GaAl2As3 (Imm2, no. 44) (at 4.5 GPa) was studied in PBEsol, where its directionally averaged hole effective mass (harmonic mean) equals 0.209 m0. Within PW91, YScAlN3 (Imm2) (remark: doubtful: it includes the strain energy of another functional's geometry) is found to have a formation energy of -1.47 eV atom⁻¹.